r²SCAN on HSE06 geometries predicts that the S_As–v_Ga complex in zincblende gallium arsenide (#216) (charge -1, spin 1/2, about Cs symmetry, nucleus: As with 4 Ga at 2.45 to 2.47 Å, 4.16 Å from the atom with the most spin, mean of 2 alike) (remark: the isotropic part lacks core polarization; in a test radical the isotropic part was over 25% off the all-electron value) has an isotropic part of the ⁷⁵As hyperfine interaction of 12.8 MHz and a ⁷⁵As anisotropic HFCC (A∥ − A_iso)/2 of 10.5 MHz.